Task: estimate the LDA result for Bi substituting for Se (next to 6 Sn) in Sn2GeSeTe2 (P3m1) (1 in 6) (remark: doubtful: it includes the strain energy of another functional's geometry).
Answer: substitution energy 1.24 eV

Q: What does PBEsol give for scandium on the titanium site in InRhIrTi (I-4m2, tetragonal) (1 in every 8 substituted)?
A: The substitution energy is -0.32 eV.

Q: What does r2SCAN give for niobium on the indium site in hexagonal yttrium indium oxide (P6_3cm, hexagonal) (1 in every 6 substituted)?
A: The substitution energy is -1.75 eV.

Task: estimate the HSE06+D3(BJ) result for Bi substituting for As in beta-As2Te3 (R-3m) (1 in 14).
Answer: substitution energy -0.42 eV

Q: What does r2SCAN give for selenium on the nitrogen site in AgCNS (Pnnm, orthorhombic) (1 in every 8 substituted)?
A: The substitution energy is 1.89 eV.

Q: What does PET-OMat-S (machine-learned potential) give for silver on the platinum site (next to 6 Zn) in Zn5Pt5La2 (Pmmm, orthorhombic) (1 in every 10 substituted)?
A: The substitution energy is 1.09 eV.

Q: What does N12 give for C substituting for N in In5AlNP5 (P1) (1 in 4) (remark: doubtful: it includes the strain energy of another functional's geometry)?
A: The substitution energy is 2.15 eV.

Q: What does PBEsol give for zinc on the tungsten site (8-fold site) in W2As3 (C2/m, monoclinic) (1 in every 12 substituted)?
A: The substitution energy is 1.49 eV.

Task: estimate the LDA result for sulfur on the oxygen site (3-fold site) in AgPdO3 (Cmmm, orthorhombic) (1 in every 18 substituted) (remark: doubtful: it includes the strain energy of another functional's geometry).
Answer: substitution energy 1.38 eV

Task: estimate the PBEsol result for Br substituting for Te in ScTlTe2 (R-3m) (1 in 14).
Answer: substitution energy -0.36 eV

Task: estimate the r2SCAN result for silicon on the germanium site in IrBaGe (P4/nmm, tetragonal) (1 in every 16 substituted).
Answer: substitution energy -0.50 eV

Task: estimate the PBEsol result for niobium on the tantalum site (site 3 of 3) in TaVC2 (P3, trigonal) (1 in every 9 substituted).
Answer: substitution energy 0.13 eV

Q: What does OFR2 give for indium on the bismuth site in BiPt2Se3 (R-3m, rhombohedral) (1 in every 4 substituted) (remark: doubtful: it includes the strain energy of another functional's geometry)?
A: The substitution energy is -0.59 eV.

Q: What does SevenNet-l3i5 (machine-learned potential) give for vanadium on the titanium site in RhTi2 (I4/mmm, tetragonal) (1 in every 18 substituted)?
A: The substitution energy is 0.54 eV.

Task: estimate the MACE-MPA-0 (machine-learned potential) result for Al substituting for Ni in ZrNi2Si2 (I4/mmm) (1 in 10).
Answer: substitution energy 1.00 eV

Q: What does HSE06 give for Pb substituting for Si in RbAu3Si (R3) (1 in 7)?
A: The substitution energy is 0.55 eV.

Task: estimate the HSE06 result for indium on the gold site (site 1 of 2) in Au4RhBa8 (R-3m, rhombohedral) (1 in every 8 substituted) (remark: doubtful: it includes the strain energy of another functional's geometry).
Answer: substitution energy 1.01 eV

Q: What does BLYP give for sulfur on the phosphorus site in ordered In0.5Ga0.5P0.5Sb0.5 (P3m1, trigonal) (1 in every 9 substituted) (remark: doubtful: it includes the strain energy of another functional's geometry)?
A: The substitution energy is -0.38 eV.

Task: estimate the r2SCAN+D3(BJ) result for chlorine on the sulfur site (site 1 of 5) in Sn3Zr2S5Se5 (P1, triclinic) (1 in every 10 substituted).
Answer: substitution energy -0.98 eV

Task: estimate the optB86b-vdW result for tellurium on the sulfur site (site 2 of 3) in wurtzite-stannite CdCu2SiS4 (1 in every 16 substituted) (remark: doubtful: it includes the strain energy of another functional's geometry).
Answer: substitution energy 1.46 eV

Task: estimate the PBEsol result for As substituting for Au in Au (Im-3m) (1 in 32).
Answer: substitution energy 0.65 eV

Q: What does PBEsol give for gold on the palladium site (site 2 of 4) in Bi2AgPd9 (P4/mmm, tetragonal) (1 in every 18 substituted)?
A: The substitution energy is 0.24 eV.

Task: estimate the WC result for molybdenum on the tungsten site (site 2 of 2) in W3Ta2C5 (Cm, monoclinic) (1 in every 9 substituted) (remark: doubtful: it includes the strain energy of another functional's geometry).
Answer: substitution energy 0.00 eV

Q: What does r2SCAN give for phosphorus on the sulfur site (site 4 of 7) in Zn6CdS7 (R3m, rhombohedral) (1 in every 21 substituted)?
A: The substitution energy is 2.67 eV.

Q: What does PBEsol+D3(BJ) give for bismuth on the antimony site in CuLa2SbS5 (Ima2, orthorhombic) (1 in every 4 substituted) (remark: doubtful: it includes the strain energy of another functional's geometry)?
A: The substitution energy is -0.07 eV.

Q: What does r2SCAN give for Fe substituting for Mn (site 2 of 2) in MnP4 (Cc) (1 in 8)?
A: The substitution energy is 0.35 eV.

Q: What does PET-OMAD-S (machine-learned potential) give for tantalum on the silver site in orthorhombic silver aluminum oxide (1 in every 8 substituted)?
A: The substitution energy is 0.00 eV.

Q: What does r2SCAN give for sulfur on the tellurium site (site 2 of 4) in SnPb5Te6 (P2/m, monoclinic) (1 in every 12 substituted)?
A: The substitution energy is -0.13 eV.

Q: What does r2SCAN give for sodium on the cadmium site in CdCu2GeSSe3 (P1, triclinic) (1 in every 5 substituted)?
A: The substitution energy is -0.53 eV.

Q: What does LDA give for bismuth on the titanium site in Ni4Ti3 (R-3, rhombohedral) (1 in every 12 substituted) (remark: doubtful: it includes the strain energy of another functional's geometry)?
A: The substitution energy is 1.26 eV.

Q: What does r2SCAN give for gallium on the aluminum site (site 1 of 2) in Al4TaTi3 (C2/m, monoclinic) (1 in every 16 substituted)?
A: The substitution energy is -0.08 eV.

Task: estimate the r2SCAN result for cadmium on the magnesium site in Pd9HfMg2 (P4/mmm, tetragonal) (1 in every 4 substituted).
Answer: substitution energy 0.72 eV